First-principles data

When intermetallic ScNi2In [Immm] is calculated with DFT (PBEsol), the volume is 14.8 Å³/atom.